Calculated properties

r2SCAN+rVV10 run on Sc4IrIn3 (space group P4/mmm) (remark: the magnetic order is undecided) finished: maximum on-site magnetic moment = 0.40 μB, net magnetization = 0.07 T, modulus of the electron spin polarization P(E_F) = 25 %, E(lowest non-FM order) − E(FM) = -1 meV per magnetic atom
DFT (r2SCAN) run on Y3Ge4 (space group Cmcm, orthorhombic), (010) face finished: r2SCAN molecular adsorption energy of H2 = -0.21 eV
r2SCAN+rVV10 run on Bi2ZnCa2 (space group Cmc2_1, orthorhombic) finished: computed E_g (direct) = 0.35 eV
DFT (r2SCAN) run on MgCaGe (space group Pnma, orthorhombic), (101) face finished: r2SCAN molecular adsorption energy of NH3 = -0.90 eV
DFT (r2SCAN) run on C15 Al2Sc (space group Fd-3m, cubic), (100) face finished: vacuum work function = 3.62 eV
DFT (PBEsol) run on Y6GaS4 (space group Cmcm), (013) surface finished: vacuum work function = 3.61 eV
DFT (r2SCAN) run on MoScB4 (space group Immm, orthorhombic) finished: magnetization M = 0.00 μB per atom
py-sc-fermi, on HSE06's dopant levels and band edges run on brownmillerite Sr2In2O5 (space group Ima2), put: donor, on: anion, density: saturated, kelvin: 300, level: hse06 (remark: for the dopant alone) finished: base-10 logarithm of the conduction-band electron concentration (cm⁻³) at T = 300 K = 9.9, distance of the Fermi level below the conduction band edge (E_c − E_F) at 300 K = 0.52 eV